DFT results

formula & symmetry & case & functional & remark & result \\
\hline
RbKPtC2 & P3m1 & - & DFT-LDA & - & formation energy -0.02 eV/atom \\
VZrS3Te & P3m1 & - & rVV10 & without LO-TO splitting & highest zone-center phonon 339 cm-1 \\
SrRhO6I & P312 & - & SevenNet-l3i5 (machine-learned potential) & without LO-TO splitting & highest zone-center phonon 613 cm-1 \\
FrBiBr6 & R-3 & +1.5% equibiaxial strain in (11-20) & PBE0-1/3+SOC & - & calculated smallest direct gap 2.559 eV \\
Ga3Al2As2Sb3 & R3m & - & DFT (PBEsol) & - & bulk modulus 59 GPa \\
NaAgF2 & P21/m & -1% uniaxial strain along [100] & DFT-LDA & - & calculated band gap 0.57 eV \\
MgCd3Te4 & P3m1 & +2% uniaxial strain along [1-100], other dimensions held & DFT (PBEsol) & - & energy relative to the unstrained cell 2.439 meV/atom; uniaxial stress, positive in tension 1.140 GPa \\
ZnPd2Cu & Fm-3m & +0.8% equibiaxial strain in (110) & r²SCAN+SOC & - & density of states within about 0.2 eV of the Fermi level 0.166 states/eV per atom; mean Fermi velocity 9.999 10⁵ m/s; energy relative to the unstrained cell 1.525 meV/atom; mean in-plane stress, positive in tension 2.207 GPa \\